First-principles data

Calculations on TlHgN3O6 in R3 with PBE0 yield a calculated band gap of 3.60 eV. With PBEsol, we obtain for AuAg in I41/amd (started as I41/amd) a calculated band gap of 0.00 eV. Calculations on iron digermanide in I4/mcm with BEEF-vdW yield a magnetic moment of 0.38 μB/atom. With PBEsol+SOC, we obtain for Co<sub>2</sub>BaGe in P6<sub>3</sub>/mmc (P = 6 GPa) a density of states within about 0.2 eV of the Fermi level of 1.237 states/eV per atom, a largest spin moment on one atom of 0.633 μB and a largest orbital moment on one atom, in size of 0.029 μB. Calculations on AuBe5-type Cu<sub>5</sub>Lu with HSE06 yield a volume of 14.4 Å³/atom. Calculations on ordered Rb<sub>0.5</sub>Na<sub>2.5</sub>As in Immm (+0.5% (010) biaxial strain) with PBE0 yield a calculated band gap of 0.89 eV. With r2SCAN, we obtain for HfNa<sub>2</sub>Cs<sub>2</sub>S<sub>4</sub> in C222 a calculated smallest direct gap of 3.784 eV. Calculations on Mg<sub>3</sub>TeSe<sub>2</sub> in Immm (-2% (010) biaxial strain) with PBEsol yield an electron effective mass of 0.27 m_e.